Q: What does PET-OMAD-S+D3(BJ) (machine-learned potential) give for ZrSi5C6 (P31m)?
A: The bulk modulus is 205 GPa.